Simulation summary

Formula  Space group  System  Theory  Remark  Result
MoSeTe  Pnma, #62  -  PET-OMat-S+D3(BJ) (machine-learned potential)  -  V/N 22.3 Å³ per atom
TaBiBa$_{2}$O$_{6}$  C2/m, #12  (010) facet, slab thickness = 12.2 Å  SevenNet-0 (machine-learned potential)  -  specific surface energy 0.55 J/m²
ordered Cd$_{0.5}$Zn$_{0.5}$S  Pm, #6  neutral Zn-on-S antisite (ZnS) (site 5 of 6), pure-element reservoirs, 24-atom supercell  GGA-PBE  -  ΔE$_{f}$ 3.97 eV
NiLiOS  P3m1, #156  -  r2SCAN+rVV10  -  calculated band-gap energy 0.00 eV
InCuNa$_{2}$P$_{2}$  -  (001)-cut slab, thickness ≈ 7 Å, K substituted for the outermost Na  DFT-LDA  doubtful  electron work function 0.56 eV
Rh$_{5}$Ir  C2/m, #12  (100) facet, slab thickness = 6.6 Å  GGA-PBEsol  -  DOS within ~0.2 eV of E$_{F}$ 1.724 states/eV per atom
HfSSe  P3m1, #156  2D sheet, number of layers: 2  PBE+D3(BJ)  -  mean distance to the closest neighbouring atom 2.582 Å; thickness excluding van der Waals radii 8.988 Å; average layer-to-layer distance 5.954 Å
TlCsP$_{2}$S$_{6}$  Imm2, #44  (100) facet, slab thickness = 10.6 Å  GGA-PBEsol  -  electron affinity (EA) 4.11 eV
orthorhombic nickel monosilicide  Pnma, #62  (001) facet, slab thickness = 13.7 Å  GGA-PBE  -  DOS within ~0.2 eV of E$_{F}$ 0.377 states/eV per atom
ordered Ta$_{0.75}$Nb$_{0.25}$NO  Cm, #8  neutral O vacancy (VO) (site 4 of 4), pure-element reservoirs, 36-atom supercell  DFT-LDA  doubtful: it includes the strain energy of another functional's geometry  ΔE$_{f}$ 6.52 eV
B33 TiNi  -  -  r2SCAN meta-GGA  -  DOS within ~0.2 eV of E$_{F}$ 0.540 states/eV per atom; average band velocity magnitude at E$_{F}$ 2.470 10⁵ m/s
ordered Sn$_{0.5}$Ge$_{0.5}$S$_{0.5}$Se$_{0.5}$  Pmc2$_{1}$, #26  2D sheet, 1L  DFT-LDA  doubtful  ionisation energy 4.79 eV
Rb$_{3}$Cs$_{3}$Cl$_{3}$IBr$_{2}$  Cmm2, #35  neutral Cl vacancy (VCl) (next to 2 Br, 4 Cl, 4 Cs and 4 Rb), pure-element reservoirs, 36-atom supercell  GGA-PBEsol  -  ΔE$_{f}$ 4.44 eV
InGaSeTe  R3m  sheet, 3 layers  r2SCAN+D3(BJ)  doubtful  electron affinity (EA) 4.55 eV
L12 FeNi$_{3}$  -  (111) facet, slab thickness = 8.1 Å  r2SCAN meta-GGA  -  magnetic moment 1.28 μB/atom
hexagonal lithium phosphide  -  (10$\bar{1}$0) facet, slab thickness = 3.6 Å  GGA-PBE  doubtful: it includes the strain energy of another functional's geometry  specific surface energy 0.90 J/m²